DFT results

crystal, symmetry, functional, remark, result
CsDyZnSe3, No. 63, DD-r2SCANH, 4f levels left out, calculated band-gap energy 3.74 eV
Mg3Te2I2, P-3m1, r2SCAN, -, B0 19 GPa
LaTi3VN5, No. 59, r2SCAN, -, largest local moment 0.91 Bohr magnetons; saturation magnetization 0.00 T; magnitude of the spin polarisation P at the Fermi energy 0.00 %; energy advantage of parallel spin alignment over the best alternative arrangement -56 meV per magnetic atom
CoMn4N4, I4/mmm, r2SCAN, -, E_f -0.47 eV atom⁻¹